{"formula": "CaNiCu4", "sg": "P-6m2", "xc": "BLYP", "density of states within about 0.2 eV of the Fermi level [states/eV per atom]": 0.386}
{"formula": "TiAgCu2", "sg": "I4/mmm", "case": "on the lattice of TiRhCu2", "xc": "HISS+SOC", "density of states within about 0.2 eV of the Fermi level [states/eV per atom]": 0.241, "mean Fermi velocity [10⁵ m/s]": 6.467}
{"formula": "PSeTi", "sg": "Immm", "xc": "DFT-PBEsol", "density of states within about 0.2 eV of the Fermi level [states/eV per atom]": 0.142, "shear modulus (Hill average) [GPa]": 93.57, "Young's modulus (Hill average) [GPa]": 224.7, "Poisson's ratio (Hill average)": 0.201, "longitudinal speed of sound in a polycrystal [km/s]": 6.775, "transverse speed of sound in a polycrystal [km/s]": 4.145}
{"formula": "Al6Hf2Zr", "sg": "P6/mmm", "xc": "MS0", "density of states within about 0.2 eV of the Fermi level [states/eV per atom]": 0.447}
{"formula": "AuInSc2", "sg": "P4/mmm", "xc": "DFT-PBEsol", "density of states within about 0.2 eV of the Fermi level [states/eV per atom]": 0.803, "shear modulus (Hill average) [GPa]": 38.53, "Young's modulus (Hill average) [GPa]": 101.4, "elastic constant C11 [GPa]": 136.9, "elastic constant C12 [GPa]": 60.55, "elastic constant C13 [GPa]": 81.65}
{"formula": "Zr4IrGa", "sg": "I422", "xc": "r2SCAN+SOC", "density of states within about 0.2 eV of the Fermi level [states/eV per atom]": 0.872}
{"formula": "Ru3Sb2", "sg": "P-3m1", "xc": "MS0", "density of states within about 0.2 eV of the Fermi level [states/eV per atom]": 0.652}
{"formula": "CoNiO2", "sg": "R-3m", "xc": "optB88-vdW", "density of states within about 0.2 eV of the Fermi level [states/eV per atom]": 0.412, "mean Fermi velocity [10⁵ m/s]": 2.365}
{"formula": "Pt2YZn", "sg": "P4/mmm", "xc": "DFT-PBEsol", "density of states within about 0.2 eV of the Fermi level [states/eV per atom]": 0.435, "mean Fermi velocity [10⁵ m/s]": 6.339, "shear modulus (Hill average) [GPa]": 38.72, "Young's modulus (Hill average) [GPa]": 106.8, "elastic constant C11 [GPa]": 186.2, "elastic constant C12 [GPa]": 123.2}
{"formula": "Al8Mg", "sg": "I4/mmm", "xc": "N12", "remark": "doubtful", "density of states within about 0.2 eV of the Fermi level [states/eV per atom]": 0.361}
{"formula": "Al2V", "sg": "P6/mmm", "xc": "hybrid DFT (HSE06)", "density of states within about 0.2 eV of the Fermi level [states/eV per atom]": 0.687, "mean Fermi velocity [10⁵ m/s]": 2.790}
{"formula": "Ta2NbWRu2", "sg": "Cmmm", "case": "at 20 GPa", "xc": "optB86b-vdW", "density of states within about 0.2 eV of the Fermi level [states/eV per atom]": 0.668}
{"formula": "VTa3Nb2C3", "sg": "P3m1", "xc": "DFT-PBEsol", "remark": "doubtful", "density of states within about 0.2 eV of the Fermi level [states/eV per atom]": 0.344}
{"formula": "InRhZn2", "sg": "I-4m2", "xc": "hybrid DFT (HSE06)", "density of states within about 0.2 eV of the Fermi level [states/eV per atom]": 0.238, "mean Fermi velocity [10⁵ m/s]": 8.697}
{"formula": "ScTiY", "sg": "I4mm", "case": "lattice parameters set to YScZr values", "xc": "hybrid DFT (HSE06)", "density of states within about 0.2 eV of the Fermi level [states/eV per atom]": 1.101, "mean Fermi velocity [10⁵ m/s]": 2.665}
{"formula": "PtRh2Zn", "sg": "Cmmm", "xc": "vdW-DF2", "density of states within about 0.2 eV of the Fermi level [states/eV per atom]": 1.121, "mean Fermi velocity [10⁵ m/s]": 3.887}
{"formula": "NiSi4Ti", "sg": "P4/mmm", "case": "-1.6% equibiaxial strain in (100)", "xc": "DFT (LDA)", "density of states within about 0.2 eV of the Fermi level [states/eV per atom]": 0.362}
{"formula": "AuV", "sg": "P4/nmm", "case": "under 8 GPa", "xc": "DFT-PBEsol", "density of states within about 0.2 eV of the Fermi level [states/eV per atom]": 1.157, "mean Fermi velocity [10⁵ m/s]": 2.380, "spin polarisation near the Fermi level [%]": 9.83, "largest spin moment on one atom [μB]": 0.300}
{"formula": "B3N2As", "sg": "P3m1", "case": "at 8 GPa", "xc": "DFT (r2SCAN)", "density of states within about 0.2 eV of the Fermi level [states/eV per atom]": 0.076, "Drude plasma energy (mean over directions) [eV]": 3.350, "Drude plasma energy (in the basal plane) [eV]": 3.656, "Drude plasma energy (along c) [eV]": 2.633, "resistivity times mean free path, ρλ (mean over directions) [10⁻¹⁶ Ω m²]": 30.22, "resistivity times mean free path, ρλ (in the basal plane) [10⁻¹⁶ Ω m²]": 26.13}
{"formula": "RhSn2", "sg": "I4/mcm", "case": "+2% equibiaxial strain in (110)", "xc": "DFT (r2SCAN)", "density of states within about 0.2 eV of the Fermi level [states/eV per atom]": 0.399, "energy relative to the unstrained cell [meV/atom]": 9.350, "mean in-plane stress, positive in tension [GPa]": 3.717}
{"formula": "Ni2PtSi3", "sg": "P4/mmm", "xc": "BEEF-vdW", "density of states within about 0.2 eV of the Fermi level [states/eV per atom]": 0.308}
{"formula": "tetragonal Ni3Ta", "xc": "hybrid DFT (HSE06)", "density of states within about 0.2 eV of the Fermi level [states/eV per atom]": 0.262, "mean Fermi velocity [10⁵ m/s]": 6.326}
{"formula": "AsP", "sg": "P-3m1", "case": "at 4 GPa", "xc": "r2SCAN+D3(BJ)", "density of states within about 0.2 eV of the Fermi level [states/eV per atom]": 0.148, "mean Fermi velocity [10⁵ m/s]": 8.167}
{"formula": "AlC2GeMo4", "sg": "P-6m2", "xc": "DFT (r2SCAN)", "density of states within about 0.2 eV of the Fermi level [states/eV per atom]": 0.540}
{"formula": "CuHfRh2", "sg": "Fm-3m", "xc": "optB86b-vdW", "density of states within about 0.2 eV of the Fermi level [states/eV per atom]": 0.849, "mean Fermi velocity [10⁵ m/s]": 2.847}
{"formula": "GaTi5", "sg": "Cmmm", "xc": "mBEEF", "density of states within about 0.2 eV of the Fermi level [states/eV per atom]": 1.211}
{"formula": "1T-platinum ditelluride", "case": "-1% strain applied along the [11-20] axis", "xc": "optB86b-vdW", "density of states within about 0.2 eV of the Fermi level [states/eV per atom]": 0.433, "mean Fermi velocity [10⁵ m/s]": 5.658, "energy relative to the unstrained cell [meV/atom]": 0.892, "uniaxial stress, positive in tension [GPa]": -1.044}
{"formula": "CGe2Si", "sg": "P-4m2", "case": "uniaxially strained by +2.25% along [110], zero transverse strain", "xc": "DFT (r2SCAN)", "density of states within about 0.2 eV of the Fermi level [states/eV per atom]": 0.040, "energy relative to the unstrained cell [meV/atom]": 4.852, "uniaxial stress, positive in tension [GPa]": 4.269}
{"formula": "B2GaNSb2", "sg": "P3m1", "xc": "rSCAN", "density of states within about 0.2 eV of the Fermi level [states/eV per atom]": 0.075}
{"formula": "N5Nb2Ru2Ti", "sg": "P3m1", "xc": "vdW-DF3-opt2", "density of states within about 0.2 eV of the Fermi level [states/eV per atom]": 0.654}
{"formula": "Ba2HN2", "sg": "C2/c", "case": "biaxially strained by +2% in the (001) plane, cell otherwise fixed", "xc": "DFT (r2SCAN)", "density of states within about 0.2 eV of the Fermi level [states/eV per atom]": 0.413, "energy relative to the unstrained cell [meV/atom]": 3.329, "mean in-plane stress, positive in tension [GPa]": 1.171}
{"formula": "MnRuRhGe", "sg": "F-43m", "xc": "hybrid DFT (HSE06)", "density of states within about 0.2 eV of the Fermi level [states/eV per atom]": 0.338, "spin polarisation near the Fermi level [%]": 61.15, "shear modulus (Hill average) [GPa]": 106.2, "Young's modulus (Hill average) [GPa]": 273.4, "elastic constant C11 [GPa]": 343.9, "elastic constant C12 [GPa]": 148.8}